With DFT-PBEsol, we obtain for Cu at the Fe position (CuFe) (next to 8 Co and 4 Ni) in tetragonal Fe-Co-Ni compound Fe₂Co₃Ni₃ [P-4m2, no. 115] (substitution level 1/8) an a of 3.510 Å, a lattice parameter c of 6.869 Å, an average bond length at the dopant site (12 nearest neighbors) of 2.471 Å and a change in average atomic volume of -0.003 %.

Calculations on Ti substituting for V in V2Ru3 [I4/mmm] (1 in 10) with DFT-r2SCAN yield a density of states N(E) averaged over approximately EF ± 0.4 eV of 0.765 states/eV per atom.